Formula; Space group; Theory; Remark; Result
Sc4Rh5Cu; No. 123; r2SCAN meta-GGA; metallic, and in good metals electrons carry most of the heat; "Pugh's ratio B/G 2.36; compressional wave velocity 5.55 km s⁻¹; shear wave velocity 2.89 km s⁻¹; v_m 3.23 km s⁻¹; Debye temperature θ_D 384 K; κ_L,min 1.0 W/(m K)"
Y4Cu6MnS10; No. 2; r2SCAN meta-GGA; -; "band-gap shift per unit pressure -0.5 meV/GPa; theoretical slope of E_g versus the natural logarithm of volume 0.04 eV; theoretical direct band gap deformation potential ∂E_g,dir/∂ln V 0.63 eV; d ln M/d ln V 0.05; bulk modulus B 88.7 GPa"
Zr3Se4; Cmmm; r2SCAN meta-GGA; -; average volume per atom 22.4 Å3/atom
IrPd3Ga4; R3; r2SCAN meta-GGA; -; "interband contribution to ε_2 at 0.5 eV 56; interband contribution to ε_2 at 0.75 eV 29; interband contribution to ε_2 at 1 eV 16; interband contribution to ε_2 at 1.25 eV 18; interband contribution to ε_2 at 1.5 eV 19; interband contribution to ε_2 at 2 eV 16"